Calculated properties

r2SCAN+rVV10 predicts that the ligand transfer O* + POCl3 → O-POCl2* + Cl*, which hands Cl to a top Zn atom (originally bonded to 3 O) on bare wz-ZnO(10-10) (A = 1.34 nm² per surface cell) has a r(Cl-Zn) at the TS, bond formed of 3.20 Å, a r(P-O) at the TS, bond formed of 2.31 Å, an interatomic P-Cl distance in the activated complex (bond cleaved by the reaction) of 2.03 Å and a lower bound on the imaginary frequency of the first-order saddle point of 120 cm^-1.